DFT results

Formula; Symmetry; System; Method; Remark; Result; observed
AgAuTe; Fddd; -; PET-OMAD-S (machine-learned potential); -; formation enthalpy 0.10 eV atom⁻¹; -
CrN2W; Pmm2; +2% uniaxial strain along [010], other dimensions held; revPBE; -; "D(E) averaged from about 0.2 eV below to about 0.2 eV above E_F 0.652 states/eV per atom; average electron speed at the Fermi level 3.282 10⁵ m/s"; -
AsGa3P2; P3m1; at 2 GPa; GW (G0W0 from PBE); -; calculated band gap E_g 1.84 eV; -
8H-silicon carbide; -; started as P63mc; PET-MAD-S 1.6 (machine-learned potential); -; "shear modulus (VRH average) 172.0 GPa; E_Hill 403.2 GPa; C11 452.9 GPa; C12 108.3 GPa; C13 53.79 GPa; C33 507.7 GPa"; SiC (α, P63mc): shear modulus 197 GPa, Young's modulus 483 GPa
GeSi5; Pmma; -; GFN1-xTB (tight binding); -; electron effective mass m* 0.35 m₀; -
sodium molybdate; Fd-3m; -1% uniaxial strain along [001]; PET-OMat-S (machine-learned potential); -; "energy difference ΔE with respect to the unstrained lattice 0.334 meV/atom; axial stress under uniaxial loading (tensile positive) -0.780 GPa"; -
NbSnS4; Cmmm; -; MACE-MPA-0 (machine-learned potential); -; volume per atom 22.5 Å^3/atom; -
3R-niobium disulfide; -; -; vdW-DF-cx; -; "D(E) averaged from about 0.2 eV below to about 0.2 eV above E_F 0.861 states/eV per atom; average electron speed at the Fermi level 2.511 10⁵ m/s"; -
AlGaInN3; Cm; +2.4% biaxial strain in the (010) plane; PET-OMat-S (machine-learned potential); -; "energy difference ΔE with respect to the unstrained lattice 14.66 meV/atom; average in-plane stress (tensile positive) 7.434 GPa"; -
aluminum diboride; P6/mmm; -4.5% biaxial strain in the (0001) plane; GGA-PBEsol; -; "unit-cell parameter a 2.866 Å; c 3.287 Å; density 3.451 g/cc; average nearest-neighbor distance ⟨d_NN⟩ 1.881 Å; d_min(Al–first shell) 2.332 Å; maximum distance from Al to its first-shell neighbors 2.332 Å"; "unstrained AlB2 (AlB2 type, P6/mmm): a = 3.009, c = 3.262 Å; unstrained AlB2 (hexagonal, P6/mmm): density 3.19 g/cm³ (X-ray)"
NiPtSi2; Pmc2_1; at 5 GPa; r²SCAN; -; calculated band gap E_g 0.00 eV; -
Mo3S6Se2V; Pm; -; PBE+D3(BJ); -; "density 5.419 g/cc; average nearest-neighbor distance ⟨d_NN⟩ 2.393 Å; unit-cell parameter a 5.509 Å; lattice parameter b 3.180 Å; c 12.05 Å; β (conventional cell) 90.34 °"; -
HfO8V2W; Cmmm; spins alternating (001) planes; DFT-LDA; -; volume per atom 10.5 Å^3/atom; -
WVSe2Te2; P-6m2; on the lattice of WMoSe2Te2; r²SCAN; -; net magnetization 0.18 Bohr magnetons per atom; -
BiBrGa2; P-6m2; -; r2SCAN+rVV10; -; D(E) averaged from about 0.2 eV below to about 0.2 eV above E_F 0.251 states/eV per atom; -
GaAlSb2; P-4m2; -; HSEsol; -; calculated smallest valence-to-conduction band gap at the same k-point 1.363 eV; -
Fe2Co3Ni3; P-4m2; -0.5% biaxial strain in the (001) plane; MEAM (force field); -; volume per atom 11.2 Å^3/atom; -
CGe3HfSi3; Pmm2; -2% biaxial strain in the (100) plane; GGA-PBEsol; -; "maximum distance from Hf to its first-shell neighbors 2.168 Å; lattice strain Δd/d_0 of the (100) planes 1.563 %"; -
SrNi2Ag3; P6/mmm; -0.5% biaxial strain in the (0001) plane; GGA-PBEsol; -; "energy difference ΔE with respect to the unstrained lattice 0.445 meV/atom; average in-plane stress (tensile positive) -0.821 GPa"; -
ordered In0.5Al0.5Sb; P-4m2; -0.5% uniaxial strain along [100]; PBE+D3(BJ); without LO-TO splitting; maximum zone-center phonon frequency (no LO-TO splitting) 314 cm-1; -
WGeSi2O8; P3m1; -; PET-OMat-S (machine-learned potential); -; lowest zone-centre optic mode frequency (negative when imaginary) -145.9 cm-1; -
WMoSSe3; P3m1; +3% biaxial strain in the (0001) plane; PBE+D3(BJ); -; "unit-cell parameter a 3.344 Å; c 24.93 Å; density 7.552 g/cc; average nearest-neighbor distance ⟨d_NN⟩ 2.511 Å; d_min(Mo–first shell) 2.438 Å; maximum distance from Mo to its first-shell neighbors 2.550 Å"; -
BrCu2N2Nb; P-6m2; +4.5% biaxial strain in the (10-10) plane; DFT-LDA; -; "D(E) averaged from about 0.2 eV below to about 0.2 eV above E_F 0.743 states/eV per atom; energy difference ΔE with respect to the unstrained lattice 41.80 meV/atom; average in-plane stress (tensile positive) 10.85 GPa"; -
ordered Li2TiSn0.5Si0.5O5; P-4m2; -; GGA-PBEsol; -; volume per atom 11.0 Å^3/atom; -